DFT results

We ran r²SCAN on HSE06 geometries on H_i in hexagonal La2O3 (charge 0, spin 1/2, about D3d symmetry, nucleus: La with 7 O at 2.35 to 2.75 Å, 4.81 Å from the atom with the most spin, mean of 6 alike) (remark: this charge is never the stable one; the isotropic part lacks core polarization) and found that its isotropic ¹³⁹La hyperfine coupling a is 25.5 MHz and its axial ¹³⁹La hyperfine coupling b (A∥ = a + 2b) is 3.77 MHz.

We ran PBEsol on HSE06 geometries on La on Hf's site next to a vacancy of O in monoclinic HfO2 [P21/c] (charge +2, spin 1/2, on the O site with 3 Hf at a mean 2.08 Å, about C1 symmetry, nucleus: La with 8 O at 2.22 to 3.26 Å, part of the defect, 3.26 Å from the atom with the most spin) (remark: the isotropic part lacks core polarization) and found that its isotropic ¹³⁹La hyperfine coupling a is -7.46 MHz and its axial ¹³⁹La hyperfine coupling b (A∥ = a + 2b) is 2.02 MHz.